o-B3Ni4, -1% isotropic strain within the (001) plane by PET-MAD-S 1.6 (machine-learned potential) -> energy relative to the unstrained cell 1.807 meV/atom, mean in-plane stress, positive in tension -3.572 GPa
zirconium germanate (Pmn21), +1.5% isotropic strain within the (100) plane by HSE06@PBE -> calculated smallest direct gap 3.634 eV
ordered Ta0.5Nb0.5Co2 (R-3m) by PET-OMat-S (machine-learned potential) -> bulk modulus 210 GPa
CoNiRu2 (P3m1) by DFT (r2SCAN) -> density of states within about 0.2 eV of the Fermi level 0.954 states/eV per atom, mean Fermi velocity 3.553 10⁵ m/s, spin polarisation near the Fermi level -23.49 %, largest spin moment on one atom 1.831 μB